Simulation summary

crystal	symmetry	experiment	method	Curie temperature by spin Monte Carlo [K]
rhombohedral lanthanum nickel manganite	-	La2NiMnO6 (phase not stated): Curie temperature 285 K (quenched from 1000 C)	UppASD	406
monoclinic FeNiLaCaO6	Pc	-	UppASD	1234